Computed values

| compound | space group | system | functional | result |
|---|---|---|---|---|
| (100) BaZn₃Ga surface | I4mm | 4.5 Å thick layer | DFT-r2SCAN | surface energy 0.80 J/m2 |
| (101̄0) Sr₆RhSb₂ surface | P6̄2m | 15.0 Å thick layer | HSE03 | work function 2.40 eV |
| CsK₄H₅ | C2/m | - | PET-OMAD-S+D3(BJ) (machine-learned potential) | bulk modulus 13 GPa |
| SmS₂ | P2₁/c | - | DFT-PBEsol | density of states within about 0.4 eV of the Fermi level 2.348 states/eV per atom; spin polarisation near the Fermi level 94.59 %; largest spin moment on one atom 5.188 μB |